optB86b-vdW gives monolayer WS2 on a polar monolayer of CuGaP2Se6 (2×2 on 1×1 cells, the polar layer strained to fit, the polar layer's dipole away from WS2, which lies on its side without the Cu) (remark: not checked against measurements; sensitive to the choice of valence shells) an interlayer binding energy per unit area of 20.03 meV/Å² and a vdW gap d_vdW (atomic plane to atomic plane) of 3.360 Å.